{"formula": "monoclinic ZrO2", "sg": "P21/c", "case": "H interstitial adjacent to a missing O atom (H_i–V_O), in its lowest form at each charge", "xc": "r²SCAN", "remark": "the supercell may bias an open shell's anisotropy; not checked against measurements", "P_min (q = -2, EF at VBM), lowest principal value of the elastic dipole tensor Pij (P > 0 for expansion) [eV]": -3.8, "elastic dipole tensor, middle principal component, q = -2, EF at VBM, positive if the defect expands the lattice [eV]": 1.9, "highest principal component of the elastic dipole tensor, P_max (charge state -2, Fermi level at the valence band maximum, positive for expansion of the host) [eV]": 11.4}
{"formula": "fcc Rh", "case": "Ti–vacancy pair (V_Rh–Ti_Rh), in the lowest form on its migration path", "xc": "RPBE", "remark": "a rival form or path lies close; the same calculation in PBEsol missed its lab check", "lowest principal value of the force dipole tensor (positive when it dilates the crystal) [eV]": -6.3, "intermediate eigenvalue of the elastic dipole tensor (positive for lattice expansion) [eV]": -5.1, "largest principal value of the elastic dipole tensor (positive for lattice expansion) [eV]": -5.0}
{"formula": "MgO", "sg": "Fm-3m", "case": "vacancy of O next to a vacancy of O, in its lowest form at each charge", "xc": "HSE06", "remark": "the supercell may bias an open shell's anisotropy; not checked against measurements", "P_min (q = +1, EF at VBM), lowest principal value of the elastic dipole tensor Pij (P > 0 for expansion) [eV]": 3.8, "elastic dipole tensor, middle principal component, q = +1, EF at VBM, positive if the defect expands the lattice [eV]": 4.8, "highest principal component of the elastic dipole tensor, P_max (charge state +1, Fermi level at the valence band maximum, positive for expansion of the host) [eV]": 5.4}
{"formula": "4H-SiC", "case": "N dopant on a C site adjacent to a F dopant on a C site (N_C–F_C), in its lowest form at each charge", "xc": "DD-r2SCAN", "remark": "not checked against measurements", "P_min (q = -1, EF at VBM), lowest principal value of the elastic dipole tensor Pij (P > 0 for expansion) [eV]": -0.5, "elastic dipole tensor, middle principal component, q = -1, EF at VBM, positive if the defect expands the lattice [eV]": 4.5, "highest principal component of the elastic dipole tensor, P_max (charge state -1, Fermi level at the valence band maximum, positive for expansion of the host) [eV]": 22.5}
{"formula": "hafnon (HfSiO4)", "case": "H interstitial adjacent to a B dopant on a Si site (H_i–B_Si), in its lowest form at each charge", "xc": "HSE06", "remark": "the supercell may bias an open shell's anisotropy; not checked against measurements", "P_min (q = +1, EF at VBM), lowest principal value of the elastic dipole tensor Pij (P > 0 for expansion) [eV]": -10.6, "elastic dipole tensor, middle principal component, q = +1, EF at VBM, positive if the defect expands the lattice [eV]": -9.5, "highest principal component of the elastic dipole tensor, P_max (charge state +1, Fermi level at the valence band maximum, positive for expansion of the host) [eV]": 2.7}
{"formula": "diamond (C)", "case": "Mg substitutional adjacent to an As substitutional (Mg_C–As_C), in its lowest form at each charge", "xc": "HSE06", "P_min (q = +1, EF at VBM), lowest principal value of the elastic dipole tensor Pij (P > 0 for expansion) [eV]": 16.1, "elastic dipole tensor, middle principal component, q = +1, EF at VBM, positive if the defect expands the lattice [eV]": 66.8, "highest principal component of the elastic dipole tensor, P_max (charge state +1, Fermi level at the valence band maximum, positive for expansion of the host) [eV]": 66.8}
{"formula": "Si2N2O", "sg": "Cmc21", "case": "O on N's site next to a vacancy of Si, in its lowest form at each charge", "xc": "HSE06", "remark": "the supercell may bias an open shell's anisotropy; not checked against measurements", "P_min (q = 0), lowest principal value of the elastic dipole tensor Pij (P > 0 for expansion) [eV]": -31.6, "middle principal value of the elastic dipole tensor Pij at q = 0 (positive = expands the crystal) [eV]": -4.8, "elastic dipole tensor, max. principal value (q = 0, > 0 for expansion) [eV]": 4.7}
{"formula": "InGaZnO4", "sg": "P2/m", "case": "Ga on Zn's site next to interstitial O, with its cations ordered, in its lowest form at each charge", "xc": "DD-r2SCAN", "remark": "not checked against measurements", "P_min (q = -1, EF at VBM), lowest principal value of the elastic dipole tensor Pij (P > 0 for expansion) [eV]": 3.0, "elastic dipole tensor, middle principal component, q = -1, EF at VBM, positive if the defect expands the lattice [eV]": 15.8, "highest principal component of the elastic dipole tensor, P_max (charge state -1, Fermi level at the valence band maximum, positive for expansion of the host) [eV]": 18.6}